Crystal & System & Theory & Remark & F 1s binding energy (referenced to the vacuum level of the adsorbate-free surface, calibrated to one measured line) [eV] \\
\hline
am-Al$_{2}$O$_{3}$ with a surface OH concentration of 7.2 per nm² & F atom (bonded to Al of the surface) of reacted MoF6 (split into F5MoO (with O from the slab, with no bond to the surface) and F (on Al)), at a coverage of 0.90/nm² & HSE06 ΔSCF on r²SCAN+rVV10 geometries & its lab check passed, but had no case like this; one small patch, and a learned potential made the glass; the surface is metastable, as it has a lower form; includes a rearrangement of the slab; other products may be lower & 689.63 \\